First-principles data

crystal & symmetry & system & method & remark & surface energy [J/m2] & experimental value \\
\hline
SiGeO4 & Cmmm & (100) surface, 6.1 Å film & GGA-PBE & - & 0.7 & - \\
orthorhombic Hf$_{2}$Mo$_{2}$CN & Cmmm, #65 & (100) facet, d$_{slab}$ = 13.9 Å & PET-OMat-S (machine-learned potential) & - & 1.7 & - \\
cubic Cs$_{2}$TeCl$_{6}$ & Fm-3m, #225 & (111) facet, d$_{slab}$ = 11.6 Å & PET-MAD-S 1.6 (machine-learned potential) & - & 0.1 & - \\
FeB-type HfSi & Pnma, #62 & (100) facet, d$_{slab}$ = 13.7 Å & GGA-PBE & doubtful: it includes the strain energy of another functional's geometry & 2.5 & - \\
rhombohedral ScGaN$_{2}$ & R-3m, #166 & (10-10) facet, d$_{slab}$ = 5.4 Å & r²SCAN & - & 1.6 & - \\
Fe2SeTe & Pmmn & (100) surface, 5.8 Å film & vdW-DF-cx & doubtful: it includes the strain energy of another functional's geometry & 1.1 & - \\
trigonal CaCd$_{2}$Sb$_{2}$ & P-3m1, #164 & (10-11) facet, d$_{slab}$ = 7.1 Å & MACE-MPA-0 (machine-learned potential) & - & 0.5 & - \\
monoclinic SnGeSb$_{2}$Te$_{5}$ & Cm, #8 & (010) facet, d$_{slab}$ = 12.2 Å & r²SCAN & doubtful: it includes the strain energy of another functional's geometry & 0.2 & - \\
monoclinic Y$_{2}$Sc$_{3}$N$_{5}$ & C2/m, #12 & (100) facet, d$_{slab}$ = 9.5 Å & PET-MAD-S 1.6 (machine-learned potential) & - & 3.1 & - \\
cubic Th & Fm-3m, #225 & (110) facet, d$_{slab}$ = 10.5 Å & WC & doubtful: it includes the strain energy of another functional's geometry & 1.4 & - \\
ilmenite-type MgGeO$_{3}$ & R-3, #148 & (11-20) facet, d$_{slab}$ = 4.9 Å & rigid-ion Morse (force field) & - & 1.8 & - \\
NaBeAs & P63/mmc & (11-20) surface, 5.7 Å film & SCAN & doubtful: it includes the strain energy of another functional's geometry & 1.0 & - \\
tetragonal In & I4/mmm, #139 & (100) facet, d$_{slab}$ = 6.7 Å & PET-OMAD-S (machine-learned potential) & doubtful & 0.5 & In (I4/mmm): mean surface energy = 0.63 J/m² (generally measured just below the melting point) \\
orthorhombic InS & Pnnm, #58 & (010) facet, d$_{slab}$ = 16.0 Å & PBEsol+D3 & doubtful: it includes the strain energy of another functional's geometry & 1.0 & - \\
tetragonal HfO$_{2}$ & P4$_{2}$/nmc, #137 & (100) facet, d$_{slab}$ = 3.6 Å & r²SCAN & - & 1.1 & - \\
monoclinic Ni$_{2}$Cu$_{3}$ & C2/m, #12 & (001) facet, d$_{slab}$ = 5.3 Å & PW91 & doubtful: it includes the strain energy of another functional's geometry & 2.5 & - \\
tetragonal WMo$_{2}$ & I4/mmm, #139 & (110) facet, d$_{slab}$ = 11.1 Å & optB88-vdW & doubtful: it includes the strain energy of another functional's geometry & 3.2 & - \\
orthorhombic TiNiGeSi & Pmn2$_{1}$, #31 & (100) facet, d$_{slab}$ = 5.8 Å & GGA-PBEsol & - & 1.4 & - \\
Nb2WCN2 & P3m1 & (11-20) surface, 5.9 Å film & PET-OMAD-S (machine-learned potential) & - & 3.0 & - \\
monoclinic GaAlS$_{3}$ & C2/m, #12 & (001) facet, d$_{slab}$ = 13.5 Å & GGA-PBEsol & - & 0.7 & - \\
anti-NiAs-type NbN & - & (10-10) facet, d$_{slab}$ = 7.8 Å & LDA & doubtful: it includes the strain energy of another functional's geometry & 2.8 & - \\
orthorhombic Ti$_{2}$Pd$_{3}$ & Cmcm, #63 & (001) facet, d$_{slab}$ = 9.3 Å & GGA-PBEsol & doubtful: it includes the strain energy of another functional's geometry & 1.8 & - \\
rhombohedral Ag$_{2}$BrI & R3m, #160 & (11-20) facet, d$_{slab}$ = 6.7 Å & GGA-PBEsol & - & 0.1 & - \\
monoclinic NiAl$_{5}$ & P2/m, #10 & (001) facet, d$_{slab}$ = 12.9 Å & PET-OMat-S (machine-learned potential) & doubtful: the cells may differ in a second way, such as a distortion that only some of them made, so their differences needn't come from the stated change & 0.7 & - \\
orthorhombic Ni$_{2}$GeSi & Pmc2$_{1}$, #26 & (010) facet, d$_{slab}$ = 16.9 Å & PET-OMat-S (machine-learned potential) & - & 1.8 & - \\
TiNiGe2 & Pmn21 & (100) surface, 3.9 Å film & SevenNet-0 (machine-learned potential) & - & 1.0 & - \\
orthorhombic ZrTiSi$_{2}$ & Pmn2$_{1}$, #31 & (100) facet, d$_{slab}$ = 5.6 Å & PET-OMat-S (machine-learned potential) & - & 1.8 & - \\
Th2S3-type Ti2O3 & Pnma & (001) surface, 4.1 Å film & GGA-PBE & - & 1.7 & - \\
LiH & Fm-3m & (110) surface, 14.1 Å film & LDA & doubtful: it includes the strain energy of another functional's geometry & 0.9 & - \\
eta carbide (Fe$_{2}$C) & - & (001) facet, d$_{slab}$ = 4.2 Å & CHGNet 0.3.0 (machine-learned potential) & - & 1.9 & - \\
MgO & Pm-3n & (001) surface, 6.6 Å film & GGA-PBE & - & 2.2 & MgO (Fm-3m): surface energy = 1.2 J/m² ((001) face, extrapolated to 0 K) \\
monoclinic ZrTiSi$_{4}$ & P2$_{1}$/m, #11 & (010) facet, d$_{slab}$ = 7.3 Å & GGA-PBEsol & doubtful: it includes the strain energy of another functional's geometry & 1.8 & - \\